Simulation summary

Crystal	Symmetry	System	Method	Remark	Net magnetic moment [μB per atom]
VSSe	-	freestanding sheet	rSCAN	doubtful	0.34
L11 NiCu(11-20) slab	R-3m	5.0 Å thick	DFT-PBEsol	-	0.22